Simulation summary

When the etch step (*O)SiF3 + ClF3(g) → *OClF2 + SiF4(g) (ClF3 breaking the last Si-O back bond; once the site has reacted with 2 HF) on amorphous SiO₂ slab carrying 4.1 F atoms per nm² of surface (at the Si atom initially coordinated to three F at 1.56, 1.57 and 1.57 Å and one O at 1.60 Å, breaking the 1.60 Å bond, 1.45 nm² supercell) is calculated with HSE06-D3(BJ)//r²SCAN+rVV10 with a CCSD(T) cluster correction (remark: not checked against measurements; one patch of a glass that a learned potential made; one site of one small amorphous model; the surface is metastable, as it has a lower form), the ΔE_ads prior to reaction (< 0 when bound) is -0.35 eV, the reaction energy from separated reactants to separated products is 0.43 eV and the reaction energy before product desorption (relative to isolated reactants) is 0.06 eV.